Simulation summary

DD-PBE0 on HSE06 geometries predicts that the (H(i)–Si(Hf)) defect complex in monoclinic hafnia (charge 0, spin 1/2, about C1 symmetry, nucleus: Hf with 7 O at 2.04 to 2.24 Å, 3.37 Å from the atom with the most spin) (remark: this charge is never the stable one; the isotropic part lacks core polarization) has an isotropic ¹⁷⁷Hf hyperfine coupling a of 11.7 MHz and an axial ¹⁷⁷Hf hyperfine coupling b (A∥ = a + 2b) of 0.91 MHz.